With HSE, we obtain for Fe on Si's site in Si2N2O (Cmc21) (charge -1, spin 5/2, about C1 symmetry, nucleus: N with 2 Si at 1.67 to 1.68 Å and 1 Fe at 1.90 Å, 1.9 Å from the atom with the most spin) a ¹⁴N A-tensor eigenvalue of smallest magnitude of 3.58 MHz, a principal component of A(¹⁴N) with the second-largest magnitude of 5.12 MHz, a principal ¹⁴N hyperfine coupling constant of largest magnitude of 6.79 MHz and a core-polarization contribution to the ¹⁴N isotropic hyperfine coupling constant of -1.35 MHz. Calculations on Be_In at the ISF on the (111) plane in indium monophosphide (F$\bar{4}$3m) (net charge -1 e) with r2SCAN (VASP) yield a Bader charge on Be at the site closest to the fault plane of 1.6 e, a closest beryllium–phosphorus contact at the position nearest the plane of the fault of 2.266 Å, a Be off-site displacement (site nearest the fault plane) of 0.00 Å, a Bader charge on Be in the bulk-like region far from the fault of 1.6 e, a shortest Be–P bond length far from the fault of 2.265 Å and an off-center displacement of Be far from the fault of 0.00 Å. With rev-vdW-DF2 on r2SCAN+rVV10 geometries, we obtain for Ta adatom on free-standing 1L 1H-WSe$_2$ with one top-face Se atom exchanged for O (remark: not checked against measurements; the highest hop lies on one face, not in the crossing; assumes that the spin changes freely; a lower state that displaces an atom of the sheet isn't counted) a ΔE‡ for passage through the sheet from the most stable site of 2.74 eV. Calculations on the reaction SiCl2CH2CHCH2* → CH2CHCH2* + SiCl2* on Si-terminated PtSi(011) (axes b < a < c) with harmonic transition-state theory on rev-vdW-DF2 (remark: this method missed its lab check on barriers) yield a log10(k$_f$/s⁻¹) at 200 °C of 1.0, a log10(k$_f$/s⁻¹) at 300 °C of 3.4, a log10(k$_f$/s⁻¹) at 400 °C of 5.1 and a log10 of the reverse rate constant in s⁻¹ at 300 °C, per site at unit coverages of 4.8. With a mean-field microkinetic model on r2SCAN+rVV10//rev-vdW-DF2 (worse than guessing on published processes), we obtain for thermal ALD of RuSi on Ru/Si-terminated CsCl-type RuSi(110) from Ru(C6H6)(chd), then SiH2Cl2 (doses: 10 Pa for 2 s then 100 Pa for 10 s, with 5 s purges, chd: 1,3-cyclohexadiene) (remark: this model missed its lab check; growth from the precursor alone may be false; the model has no sink for the precursor's carbon, so any that stays limits growth; some by-products' volatility is assumed; no growth of RuSi, with solid SiC favoured; that may be false, as this functional puts deposition too far uphill) a net GPC (Ru, 200 °C) of 0.00 atoms/nm² and a net GPC (Si, 200 °C) of 0.00 atoms/nm². Calculations on an O atom (bonded to 1 In, 1 Ga and 2 Zn; 3.04 Å from the defect) at an O vacancy holding two H (charge 0; as two H on metals; the missing O was bonded to 1 In, 1 Ga and 1 Zn; nearest metals Zn at 1.5 Å, Ga at 2.0 Å, In at 2.2 Å, Ga at 2.8 Å and Zn at 3.7 Å) in amorphous mixed oxide of indium, gallium and zinc in the atomic proportions 2:1:1 with HSE06 on r2SCAN geometries (remark: such values missed their lab check; a learned potential made the glass) yield a ¹⁷O C_Q of -2.45 MHz. Calculations on the gas-phase reaction Ga(SH)3 → Ga(SH)2 + SH with a collision-limit estimate on r2SCAN-D4//PBE0-D3(BJ) (remark: not checked against measurements) yield a log10 of the upper-bound first-order rate constant (s⁻¹) in the high-pressure limit at 200 °C of -18.1, a log10 of the upper-bound first-order rate constant (s⁻¹) in the high-pressure limit at 300 °C of -11.8 and a log10 of the upper-bound first-order rate constant (s⁻¹) in the high-pressure limit at 400 °C of -7.4. Calculations on an In atom (neighbours O at 2.12, 2.13, 2.19, 2.22 and 2.26 Å; nearest metal Ga at 2.98 Å; 2.14 Å from the defect) at an O vacancy (charge +1; the missing O was bonded to 3 In; nearest metals In at 2.1 Å, In at 2.1 Å, In at 2.1 Å, Ga at 3.5 Å and In at 3.8 Å) in amorphous mixed oxide of indium, gallium and zinc in the atomic proportions 3:1:1 with HSE06 on r2SCAN geometries (remark: a learned potential made the glass; this form is never the stable one in HSE06) yield a l = 0 component of the spin population in the atom's PAW augmentation sphere of 0.028 electrons, a l = 1 projected spin population in the atom's PAW augmentation sphere of 0.023 electrons and a d-projected spin population within the atomic PAW sphere of 0.006 electrons. With ωB97X-D3(BJ), we obtain for the vapor-phase ligand metathesis of Ga(CH$_3$)$_3$ with Si$_2$H$_6$ giving GaH(CH$_3$)$_2$ and CH$_3$SiH$_2$SiH$_3$ a d(Ga-C) for the reacting bond of reactant 1 of 1.97 Å, a BO_Mayer(Ga–C) of the reacting bond in reactant 1 of 1.03, a Hirshfeld stockholder charge of the first reactant's gallium atom of 0.52 e, an internuclear distance of the reacting Si–H bond in the second reactant of 1.49 Å, a second-reactant Mayer bond order for the Si–H bond that undergoes reaction of 0.95 and a Hirshfeld atomic charge of Si at the reaction center in reactant 2 of 0.2 e. With ωB97M-V//ωB97X-D3(BJ), we obtain for the gas-phase dissociation PtMe(cod)⁺ → Pt(cod) + CH3⁺ (cod: 1,5-cyclooctadiene) (remark: not checked against measurements) an energy of dissociation at 0 K of 6.56 eV. Calculations on Mg$_4$Ir$_7$As$_6$ (Im$\bar{3}$m) (after r2SCAN structural relaxation) with r2SCAN + SOC + Boltzmann transport with a constant relaxation time (remark: the same calculation in r2SCAN missed its lab check on Hall coefficients for a constant mean free path) yield an ordinary R$_H$ (295 K, B → 0) of -0.028 ×10⁻¹⁰ m³/C. With PBEsol on r2SCAN geometries, we obtain for a recoiling As atom in GaAs (F-43m) (bonded to 4 Ga, 144-atom cell at 0 K, kicked along [0.32 -0.48 1], 26° from pointing at a bonded neighbour, on a line that passes 1.1 Å from the Ga atom 2.2 Å ahead, one trajectory after a recoil of 17.2 eV) (remark: not checked against measurements) a highest potential energy of any trajectory frame, referenced to the ideal crystal of 12.36 eV. With r²SCAN, we obtain for interstitial C next to interstitial C in 4H-SiC (P63mc) (4H polytype, charge 0, on the C site with 4 Si at 1.88 to 1.90 Å) an average Bader charge of 2 C atoms 0.7 Å from the defect center of -0.83 e, a Q_C (Bader, single atom at r = 1.8 Å from the defect centre) of -1.98 e, a Q_Si (Bader, single atom at r = 1.8 Å from the defect centre) of 2.78 e, a Q_C (Bader, single atom at r = 2.0 Å from the defect centre) of -1.95 e, a Q_Si (Bader, single atom at r = 2.2 Å from the defect centre) of 2.74 e and an average Bader charge of 2 Si atoms 2.6 Å from the defect center of 2.75 e. Calculations on atomic H adsorbed on Si-terminated tetragonal MoSi2(112) precovered with 9.7 H per nm² (1.24 nm² cell) with rev-vdW-DF2 (remark: the surface itself rearranges) yield a q$_{Bader}$(ads) of -0.62 e, a work-function difference between the surface with and without the adsorbate of -0.15 eV and a highest adsorbate normal-mode frequency (harmonic approximation) of 1782 cm⁻¹. With GGA-PBEsol, we obtain for the band of the bend of OH bonded to two Hf (the highest in wavenumber of 3 such; one mode per cell) at the reacting site after the step O-H* + SiMe3(NMe2) → O-SiMe3* + HNMe2 on hydroxylated m-HfO$_2$(001) surface at a bridging OH coverage of 7.6 nm⁻² (slab model with a cell area of 1.1 nm²) (remark: not checked against measurements; the product may have lower forms) an IR intensity per cell from the dynamic dipole normal to the surface of 0.2 km/mol. Calculations on gaseous CoF2(NH2) (name: amidodifluorocobalt) with ωB97M-V//ωB97X-D3(BJ) (remark: a structure keeps a stray imaginary mode) yield a proportion of Co 3d character in the extra electron's orbital in the optimised anion structure of 87 %, a proportion of N 2p character in the extra electron's orbital in the optimised anion structure of 6 %, a proportion of F 2p character in the extra electron's orbital in the optimised anion structure of 5 % and a r.m.s. radius of the attached electron's orbital in the geometry-optimised anion of 1.0 Å. Calculations on an O atom (bonded to 1 In and 3 Zn; 3.45 Å from the defect) at interstitial H (charge -1; as a hydroxyl; nearest metals In at 2.5 Å, Zn at 2.7 Å, Zn at 2.7 Å, Zn at 2.7 Å and Zn at 2.7 Å) in amorphous mixed oxide of indium, gallium and zinc in the atomic proportions 1:1:4 with LAK on r2SCAN geometries (remark: such values missed their lab check; a learned potential made the glass; metals trap two of the electrons, and in HSE06 such forms are almost never as stable as charge +1; includes a lasting rearrangement of the glass) yield a ¹⁷O C_Q of -2.59 MHz. With HSE, we obtain for H_i defect in amorphous In-Ga-Zn oxide, cation ratio In:Ga:Zn = 4:1:1 (E$_F$ at the CBM, referenced to ½H$_2$) (remark: a learned potential made the glass; not checked against measurements; some of its traps are shallow in r2SCAN, and may ionise in a larger cell) a σ of the defect formation energy E^f over all sampled sites for q = -1 of 0.40 eV. Calculations on Mo substituting for Al at the Σ3 (112)[1-10] symmetric tilt grain boundary in CsCl-type RuAl (2.29 solute atoms per nm²) with LAK + Landauer transport (remark: the same calculation in r2SCAN missed its lab check on pure metals' clean boundaries; may not be converged) yield a RA_doped − RA_clean of 0.158 fΩ m², an area-normalized resistance of 0.855 fΩ m², an electron reflection coefficient R (mean) of 53.9 % and a Landauer G/A of 0.6298 ×10¹⁵ S/m². With HSE06+rVV10 on r2SCAN+rVV10 geometries, we obtain for one molybdenum atom on an unsupported GaS monolayer with one sulfur vacancy on the upper side (remark: not checked against measurements; assumes that the spin changes freely) a ΔE‡ for passage through the sheet from the most stable site of 4.32 eV. With LAK on r2SCAN geometries, we obtain for an O atom (neighbours Ga at 1.81 Å (which has 5 O), Ga at 1.89 Å (3 O), Ga at 2.09 Å (5 O); 3.28 Å from the defect) at an O vacancy holding one H (charge 0; as H on metal; the missing O was bonded to 3 Ga; nearest metals Ga at 1.9 Å, Ga at 1.9 Å, Ga at 2.0 Å, Ga at 3.1 Å and Ga at 3.6 Å) in amorphous In-Ga mixed oxide with a molar In-to-Ga ratio of 1:5 (remark: not checked against measurements; a learned potential made the glass; this form is never the stable one in HSE06) a ¹⁷O Fermi contact term of -31.3 MHz, a principal ¹⁷O HFCC (smallest in magnitude) of -21.7 MHz, a principal value of A(¹⁷O) with the second-largest magnitude of -21.9 MHz and a ¹⁷O hyperfine tensor eigenvalue of greatest magnitude of -50.4 MHz. Calculations on polar orthorhombic (Pca21) ZrO$_2$ with Ba on 6.25% of the cation sites and W on 6.25% of the cation sites (mechanically free, single Zr$_{28}$Ba$_2$W$_2$O$_{64}$ SQS, monodomain, long axis as 1, polarization as 3, sign of P taken from the fluorite reference) with HSE (remark: not checked against measurements; the polar phase is strongly distorted; uncertain, as one strain is very soft; functionals disagree widely) yield a piezoelectric charge constant d33 of -11.9 pm/V. With r2SCAN + Landauer transport, we obtain for bcc Mo asymmetric Σ27 35.4° (1 $\bar{4}$ 1)/($\bar{1}$1 $\bar{4}$ 5) grain boundary with interstitial O (site no. 2 of 87 in order of increasing energy from a machine-learning potential, 0.79 solutes per nm²) (remark: this method missed its lab check on pure metals' clean boundaries; the solute changed the boundary's structure) a RA_doped − RA_clean of 0.051 fΩ m², an area-normalized resistance of 0.996 fΩ m², an electron reflection coefficient R (mean), (1 $\bar{4}$ 1) side incidence of 55.2 %, an electron reflection coefficient R (mean), ($\bar{1}$1 $\bar{4}$ 5) side incidence of 54.5 % and a Landauer G/A of 0.5508 ×10¹⁵ S/m². With r2SCAN with semicore states, we obtain for a Zn atom (bonded to 4 O at 1.91 to 2.08 Å) in amorphous Ga-Zn mixed oxide with a molar Ga-to-Zn ratio of 1:2 (melt-quench model no. 1, without defects) (remark: such values missed their lab check; a learned potential made the glass) a ⁶⁷Zn quadrupolar coupling constant C_Q of 17.2 MHz.